With PBE, we obtain for a (010)-oriented Ta2GeTe surface (Imm2, no. 44) (7.2 Å thick) a density of states within about 0.2 eV of the Fermi level of 0.533 states/eV per atom.
With PBE, we obtain for the (001) face of strontium silver oxide (Sr2AgO4) (I4/mmm, no. 139) (18.7 Å thick) (remark: doubtful) a density of states within about 0.2 eV of the Fermi level of 0.184 states/eV per atom.
Calculations on BiTaS2Se2 (Cm, no. 8) with rSCAN yield a density of states within about 0.2 eV of the Fermi level of 0.211 states/eV per atom.
Calculations on the (010) face of Ta-W compound TaW2 (Fmmm, no. 69) (9.2 Å thick) with PBE yield a density of states within about 0.2 eV of the Fermi level of 0.726 states/eV per atom.
With PBEsol, we obtain for the (010) surface of PtNiGeSi (P21/m) (5.4 Å film) a density of states within about 0.2 eV of the Fermi level of 0.574 states/eV per atom.
Calculations on a film, in (001) orientation, of Co-Pd compound Co3Pd2 (approx. thickness: 8 Å, orientation: {210} (parent cubic basis), substitution: Ni for outermost Pd) with LDA (VWN) yield a density of states within about 0.2 eV of the Fermi level of 1.403 states/eV per atom, a spin polarisation near the Fermi level of -77.00 % and a largest spin moment on one atom of 1.847 μB.
Calculations on the Ti-Rh-Co-Al compound TiRhCoAl (P4mm, no. 99) with PBE yield a density of states within about 0.2 eV of the Fermi level of 0.625 states/eV per atom and a mean Fermi velocity of 2.677 10⁵ m/s.
Calculations on the (11-20) face of hafnium nickel silicide (HfNiSi4) (R-3m, no. 166) (5.5 Å thick) with PBEsol yield a density of states within about 0.2 eV of the Fermi level of 0.508 states/eV per atom.